crystal; system; method; remark; result
P vacancy near the interface of Al2O3 on InP(001) with In surface termination; 1.9 Å into the InP from interface 2, the lower cation-terminated (001) face of InP against Al2O3, at a site bonded to 4 In; HISS; "one site in one model; one charge is only metastable; includes a wider rearrangement of the stack; the same calculation in HSE06 missed its lab check"; "transition level above valence band of InP (0/-1) 2.05 eV; transition level above valence band of InP (0/-3) 2.07 eV"
O vacancy near the HfO2/In-terminated InP(001) interface; 3.3 Å into the amorphous HfO2 from interface 1, the upper cation-terminated (001) face of InP against HfO2, at a site bonded to 4 Hf; HISS; "one site in one model; one charge is only metastable; the same calculation in HSE06 missed its lab check"; transition level above valence band of InP (+1/0) 2.20 eV